COTi8 in Fm-3m; PBEsol; formation enthalpy: -0.76 eV/atom